Computed values

[LAK] lutetium tritelluride (space group #63), r2SCAN structure, axes a < c < b (remark: without dispersion, so weakly bound layers or chains may lie too far apart): ballistic conductance per area (across the (001) plane) = 0.493 ×10¹⁵ S/m², ballistic conductance per area (across the (100) plane) = 0.492 ×10¹⁵ S/m², ballistic conductance per area (across the (010) plane) = 0.0221 ×10¹⁵ S/m², ballistic conductance per area (across the (110) plane) = 0.486 ×10¹⁵ S/m², ballistic conductance per area (across the (101) plane) = 0.412 ×10¹⁵ S/m², ballistic conductance per area (across the (011) plane) = 0.486 ×10¹⁵ S/m²
[HISS] hafnon (hafnium orthosilicate), O vacancy, net spin 1 μB at charge -1 and 0 μB at charge -2 (remark: one charge is never the lowest (negative U); the spin is unsure; a lower electronic state was found; such values missed their lab check): emission width at 0 K (hole capture at charge -2) = 0.51 eV
[r²SCAN + harmonic transition-state theory] SiO2 on Si0.75Ge0.25(001) strained to Si, Si dangling bond (backed by two Si and one Ge, a centre of the Pb family) near the interface, 0.9 Å into the Si0.75Ge0.25 from interface 1, total charge 0, reaction: Si-H → bare Si + H on a nearby anion (remark: one path at one site in one model; only H's modes are counted; no tunnelling; the same calculation in HSE06 missed its lab check): kinetic isotope effect on the forward rate, hydrogen over deuterium (at 125 °C) = 2.1, kinetic isotope effect on the forward rate, hydrogen over deuterium (at 400 °C) = 1.7
[PBE0-D3(BJ)//ωB97X-D3(BJ)] gas-phase dissociative ionization e⁻ + SiMe3(nPr) → SiMe2(nPr)⁺ + CH3 + 2 e⁻ (remark: not checked against measurements): thermochemical threshold energy at 0 K = 9.82 eV
[PBEsol with a finer k-mesh on r²SCAN+rVV10 geometries] a shorted capacitor of polar (Pca21) HfO2 (001) between Ru(0001) electrodes, 8 cation planes thick, hcp Ru strained to fit the film, abrupt single-domain model, polarization counted from cubic fluorite (remark: the same calculation in r2SCAN+rVV10 missed its lab check; the electrode is strained by up to 6.4%; includes any change in the interface's bonding): change in the electron barrier on polarization switching (pointing away from the electrode minus toward it) = -0.20 eV
[LAK on r²SCAN geometries] a-InGaZnO (In:Ga:Zn = 1:1:2), O atom (bonded to 2 In and 1 Zn; 3.86 Å from the defect) at an O vacancy holding one H (charge +1; as H on metal; the missing O was bonded to 1 In, 1 Ga and 2 Zn; nearest metals Zn at 1.6 Å, In at 2.0 Å, Ga at 2.5 Å, Zn at 3.1 Å and Zn at 3.3 Å) (remark: such values missed their lab check; a learned potential made the glass; includes a lasting rearrangement of the glass): quadrupole coupling C_Q of ¹⁷O = 4.06 MHz
[RPBE//r²SCAN+rVV10] amorphous SiO2 with 4.1 Si-CH3 per nm², etch step (*O)3Si(CH3) + H2O(g) → (*O)3Si(OH) + CH4(g) (H2O replacing CH3), at the Si that starts bonded to O at 1.61, O at 1.64, O at 1.66 and C at 1.84 Å, whose 1.84 Å bond breaks, 1.45 nm² cell (remark: not checked against measurements; one patch of a glass that a learned potential made; one site of one small amorphous model): adsorption energy before reaction (negative if bound) = -0.11 eV
[r²SCAN+rVV10 on r²SCAN geometries] Cu interstitial in a-SiO2, charge +2, Fermi level at mid-gap, mean over cells' lowest sites (remark: not checked against measurements; a learned potential made the glass): solution energy (against bulk Cu) = 4.81 eV, solution energy (against a free Cu atom) = 0.68 eV